Calculations on barium iridium nickel oxide (Ba2IrNiO6) (Fm-3m, cubic) with DFT (r2SCAN) (remark: doubtful: the cell isn't fully relaxed) yield a V/N of 13.0 A^3/atom.
With rVV10, we obtain for zirconium platinum sulfide (ZrPtS4) (P2/m, monoclinic) (-1% uniaxial strain along [001]) a calculated energy band gap of 0.60 eV.
Calculations on GeH4 (C2/c) with evGW@r2SCAN yield a calculated energy band gap of 3.89 eV.
Calculations on ReNi5Al intermetallic (P4/mmm, tetragonal) with WC yield a N(E) within ~0.4 eV of EF of 0.885 states/eV per atom.
With PBEsol+D3, we obtain for ZnSb2Te (R3m, rhombohedral) a V/N of 29.4 A^3/atom.
With DFT (PBEsol), we obtain for Cu2HPSe4 (P1, triclinic) a density ρ of 5.182 g/cc, a ⟨dNN⟩ of 2.091 Å, a lattice constant a of 5.240 Å, a lattice parameter b of 5.357 Å, a lattice parameter c of 6.564 Å and an average first-shell bond length around the Se site of 2.253 Å.
Calculations on Y4FeZn3 (P4/mmm) with PET-OMat-S (machine-learned potential) yield a modulus of rigidity (Hill average) of 17.11 GPa, an aggregate Young's modulus Y (VRH) of 46.02 GPa, a c11 of 81.90 GPa, a c12 of 30.50 GPa, a c13 of 34.75 GPa and a c33 of 81.51 GPa.
Calculations on HfNb6C2N5 (Imm2, orthorhombic) (at 12 GPa) with DFT (r2SCAN) yield a longest C–X distance (X = first-shell neighbor) of 2.210 Å and a volumetric change of -3.630 %.
With DFT (r2SCAN), we obtain for hafnium titanium chromium nitride (HfTi2Cr2N5) (R3m, rhombohedral) (-1.2% biaxial strain in the (10-10) plane) a N(E) within ~0.2 eV of EF of 0.282 states/eV per atom, a spin polarization near EF of -25.65 %, a largest atomic spin magnetic moment of 2.373 μB, an energy relative to the unstrained structure of 4.971 meV per atom and a mean in-plane stress (negative in compression) of -6.976 GPa.
Calculations on Fe2ZrSn2 (I4/mmm) with LDA (VWN) yield a N(E) within ~0.2 eV of EF of 0.988 states/eV per atom, a spin polarization near EF of -52.19 % and a largest atomic spin magnetic moment of 2.334 μB.
Calculations on palladium zirconium fluoride (PdZrF6) (R-3, rhombohedral) (at 3 GPa) with DFT (r2SCAN) yield a reflectance R at λ = 589 nm of 3.847 %, a refractive index at a wavelength of 589 nm of 1.488, a k (589 nm) of 0.009, a refractive index at a wavelength of 193 nm of 1.368 and a k (193 nm) of 0.196.
With vdW-DF-C09, we obtain for yttrium gallium oxide (YGaO3) (Pm-3m, cubic) (on the lattice of LaGaO3) a hole conductivity effective mass (directional harmonic mean) of 0.787 mₑ.
With r2SCAN+D3(BJ), we obtain for cadmium indium sulfide (CdIn2S4) (R-3m, rhombohedral) a ΔEf of -0.79 eV atom⁻¹.
Calculations on ordered Mg0.25Zn0.75S (P-43m, cubic) with DFT (r2SCAN) yield a V/N of 20.3 A^3/atom.
With hybrid DFT (HSE06), we obtain for Pd3Ni2 intermetallic (C2/c, monoclinic) (spins alternating (001) planes) a calculated energy band gap of 0.00 eV.
Calculations on Cs2TiBr4I2 (Immm, orthorhombic) with DFT (r2SCAN) yield a ΔEf of -1.75 eV atom⁻¹.